{"compound": "Pt", "method": "DFT-PBE", "C44 [GPa]": 63.69, "measured": "C44 76.5 GPa (fcc)"}
{"compound": "WTaN", "space_group": "#156", "method": "PET-OMAD-S (machine-learned potential)", "C44 [GPa]": 98.89, "VRH Poisson's ratio": 0.364, "longitudinal sound velocity v_l (polycrystalline) [km s⁻¹]": 5.044, "shear sound speed (polycrystalline) [km s⁻¹]": 2.330, "elastic-constant Debye temperature T_D [K]": 336.2}
{"compound": "Fe2RuBiO6", "space_group": "#146", "method": "SevenNet-l3i5 (machine-learned potential)", "C44 [GPa]": 39.29}
{"compound": "AgNaTe", "space_group": "#129", "method": "PET-OMAD-S (machine-learned potential)", "C44 [GPa]": 10.55, "VRH Poisson's ratio": 0.324, "longitudinal sound velocity v_l (polycrystalline) [km s⁻¹]": 2.813, "shear sound speed (polycrystalline) [km s⁻¹]": 1.435, "elastic-constant Debye temperature T_D [K]": 163.9}